We ran hybrid DFT (HSE06) on BaHf15O31 in No. 1 and found that its computed E_gap is 4.92 eV. When Fe24TeS47 in No. 6 is calculated with DFT (r2SCAN), the computed E_gap is 1.27 eV. When B2AsPS6 in No. 146 is calculated with hybrid DFT (HSE06), the computed E_gap is 3.20 eV. When K2SnSe2S in No. 12 is calculated with hybrid DFT (HSE06), the computed E_gap is 2.85 eV.